## clean (2 × 1) Si(001) surface, band of the scissor of NH2 bonded to Si (one mode per cell) at the reacting site after the step NH3(g) → NH2* + H* (at the two atoms of one dimer (bare Si and bare Si)), 2.4 nm² surface cell
GGA-PBEsol results
remark: the product may have lower forms
ν̃_harm: 1486 cm⁻¹